rhombohedral potassium lithium strontium phosphide (K2Li2SrP2) (#166), (0001)-plane biaxial strain: -3% / r2SCAN / cell volume per atom 30.7 Å^3/atom
tetragonal cobalt iron boride (Co2FeB2) (#127) / PBEsol / cell volume per atom 8.2 Å^3/atom
rhombohedral sodium copper tin chloride (Na2CuSnCl6) (#146), at a pressure of 2 GPa / r2SCAN / cell volume per atom 22.6 Å^3/atom
monoclinic Hf2Pd3Au4 intermetallic (#12), uniaxial strain ∥ [010]: +1.6% / GAM / cell volume per atom 17.8 Å^3/atom